Calculated properties

Formula & Space group & Method & Density of states within about 0.2 eV of the Fermi energy [states/eV per atom] & Average band velocity magnitude at EF [10⁵ m/s] \\
\hline
WRu₂In & P4/mmm & vdW-DF3-opt1 & 0.815 & 4.692 \\